Computed values

[r2SCAN meta-GGA] LaNi₂Sr (Amm2): field gradient Vzz (Sr) = 2.13 ×10²¹ V/m², field gradient's asymmetry (Sr) = 0.61, quadrupole coupling size (Sr) = 15.7 MHz, highest NQR line (Sr) = 2.54 MHz, field gradient Vzz (La) = 9.00 ×10²¹ V/m², field gradient's asymmetry (La) = 0.48
[r2SCAN meta-GGA] Ag₆BaIn₆ (Immm): field gradient Vzz (Ba) = -2.70 ×10²¹ V/m², field gradient's asymmetry (Ba) = 0.91, quadrupole coupling size (Ba) = 15.4 MHz, highest NQR line (Ba) = 8.71 MHz
[r2SCAN+rVV10] Fe₂FrS₃ (Cmcm): field gradient Vzz (Fr) = 4.72 ×10²¹ V/m², field gradient's asymmetry (Fr) = 0.89, field gradient Vzz (Fe) = 3.04 ×10²¹ V/m², field gradient's asymmetry (Fe) = 0.65
[r2SCAN meta-GGA] B₂FeMg₂Rh₅ (P4/mbm): field gradient Vzz (B) = 0.31 ×10²¹ V/m², field gradient's asymmetry (B) = 0.38, quadrupole coupling size (B) = 0.307 MHz, highest NQR line (B) = 0.157 MHz
[r2SCAN meta-GGA] Nb2Rh2InBi (I-42d): field gradient Vzz (In) = -1.29 ×10²¹ V/m², field gradient's asymmetry (In) = 0.00, quadrupole coupling size (In) = 24.1 MHz, highest NQR line (In) = 4.02 MHz, field gradient Vzz (Bi) = 4.42 ×10²¹ V/m², field gradient's asymmetry (Bi) = 0.00
[r2SCAN meta-GGA] Y2MgRu (Pnma): field gradient Vzz (Y) = -5.94 ×10²¹ V/m², field gradient's asymmetry (Y) = 0.76, field gradient Vzz (Mg) = 1.29 ×10²¹ V/m², field gradient's asymmetry (Mg) = 0.46, quadrupole coupling size (Mg) = 6.19 MHz, highest NQR line (Mg) = 1.79 MHz
[r2SCAN meta-GGA] Cu₄InMn₂Sn (R-3m): field gradient Vzz (Mn) = 0.07 ×10²¹ V/m², field gradient's asymmetry (Mn) = 0.00, quadrupole coupling size (Mn) = 0.519 MHz, highest NQR line (Mn) = 0.156 MHz, field gradient Vzz (Sn) = 0.20 ×10²¹ V/m², field gradient's asymmetry (Sn) = 0.00
[r2SCAN meta-GGA] Al₂Li₅Zn₂ (P-3m1): field gradient Vzz (Zn) = 2.43 ×10²¹ V/m², field gradient's asymmetry (Zn) = 0.00, quadrupole coupling size (Zn) = 7.16 MHz, highest NQR line (Zn) = 2.15 MHz, field gradient Vzz (Al) = 0.51 ×10²¹ V/m², field gradient's asymmetry (Al) = 0.00
[r2SCAN meta-GGA] Ni₂Sc₃Zn₃ (P-62m): field gradient Vzz (Sc) = 3.08 ×10²¹ V/m², field gradient's asymmetry (Sc) = 0.06, quadrupole coupling size (Sc) = 16.4 MHz, highest NQR line (Sc) = 3.51 MHz, field gradient Vzz (Ni) = 6.73 ×10²¹ V/m², field gradient's asymmetry (Ni) = 0.00
[r2SCAN meta-GGA] DyInPt (P-62m): field gradient Vzz (In) = 3.47 ×10²¹ V/m², field gradient's asymmetry (In) = 0.91, quadrupole coupling size (In) = 64.7 MHz, highest NQR line (In) = 10.0 MHz
[r2SCAN+rVV10] Ce₂Se₆Tl₃Y (C2/m): field gradient Vzz (Y) = 0.82 ×10²¹ V/m², field gradient's asymmetry (Y) = 0.54
[r2SCAN+U] Cr₂GaO₇Sr₂Y (Ima2): field gradient Vzz (Ga) = -9.22 ×10²¹ V/m², field gradient's asymmetry (Ga) = 0.13, quadrupole coupling size (Ga) = 38.1 MHz, highest NQR line (Ga) = 19.1 MHz, field gradient Vzz (Cr) = 4.30 ×10²¹ V/m², field gradient's asymmetry (Cr) = 0.14
[r2SCAN meta-GGA] AsCu₂La₂O₂S (P4mm): field gradient Vzz (S) = -4.03 ×10²¹ V/m², field gradient's asymmetry (S) = 0.00, quadrupole coupling size (S) = 6.77 MHz, highest NQR line (S) = 3.38 MHz
[r2SCAN meta-GGA] CuIrPt₂ (R-3m): field gradient Vzz (Cu) = -2.48 ×10²¹ V/m², field gradient's asymmetry (Cu) = 0.00, quadrupole coupling size (Cu) = 13.2 MHz, highest NQR line (Cu) = 6.60 MHz
[r2SCAN meta-GGA] NiPdY₃ (C2/m): field gradient Vzz (Ni) = 4.94 ×10²¹ V/m², field gradient's asymmetry (Ni) = 0.22, quadrupole coupling size (Ni) = 19.3 MHz, highest NQR line (Ni) = 9.75 MHz, field gradient Vzz (Pd) = 8.90 ×10²¹ V/m², field gradient's asymmetry (Pd) = 0.25
[r2SCAN+rVV10] FPtSe₂ (P-1): field gradient Vzz (F) = 22.3 ×10²¹ V/m², field gradient's asymmetry (F) = 0.05
[r2SCAN meta-GGA] O₆RuScY (P-31c): field gradient Vzz (Y) = -1.19 ×10²¹ V/m², field gradient's asymmetry (Y) = 0.00, field gradient Vzz (Sc) = 1.55 ×10²¹ V/m², field gradient's asymmetry (Sc) = 0.00, quadrupole coupling size (Sc) = 8.24 MHz, highest NQR line (Sc) = 1.77 MHz
[r2SCAN+U] Mn₂Nb₃O₁₂V (Pc): field gradient Vzz (V) = 4.33 ×10²¹ V/m², field gradient's asymmetry (V) = 0.38, quadrupole coupling size (V) = 5.44 MHz, highest NQR line (V) = 1.15 MHz
[r2SCAN meta-GGA] BaYNi10 (Pmmm): field gradient Vzz (Ba) = 6.13 ×10²¹ V/m², field gradient's asymmetry (Ba) = 0.41, quadrupole coupling size (Ba) = 35.0 MHz, highest NQR line (Ba) = 18.0 MHz, field gradient Vzz (Y) = 6.52 ×10²¹ V/m², field gradient's asymmetry (Y) = 0.16
[r2SCAN+rVV10] C₁₈H₁₇BrO₄ (P-1): field gradient Vzz (Br) = 72.9 ×10²¹ V/m², field gradient's asymmetry (Br) = 0.12, quadrupole coupling size (Br) = 544 MHz, highest NQR line (Br) = 273 MHz
[r2SCAN meta-GGA] Ce₂HLiO₃ (Immm): field gradient Vzz (Li) = -0.28 ×10²¹ V/m², field gradient's asymmetry (Li) = 0.49, quadrupole coupling size (Li) = 0.275 MHz, highest NQR line (Li) = 0.143 MHz, field gradient Vzz (H) = 0.26 ×10²¹ V/m², field gradient's asymmetry (H) = 0.16
[r2SCAN meta-GGA] Na3LiH4 (Cmmm): field gradient Vzz (Li) = 0.036 ×10²¹ V/m², field gradient's asymmetry (Li) = 0.15, quadrupole coupling size (Li) = 0.035 MHz, highest NQR line (Li) = 0.018 MHz
[r2SCAN meta-GGA] Cu₂ScSr (P4/mmm): field gradient Vzz (Sr) = -8.11 ×10²¹ V/m², field gradient's asymmetry (Sr) = 0.00, quadrupole coupling size (Sr) = 59.8 MHz, highest NQR line (Sr) = 9.97 MHz, field gradient Vzz (Sc) = 3.14 ×10²¹ V/m², field gradient's asymmetry (Sc) = 0.00
[r2SCAN+U] Co₄O₁₂RaSr₃ (P1): field gradient Vzz (Ra) = 29.4 ×10²¹ V/m², field gradient's asymmetry (Ra) = 0.20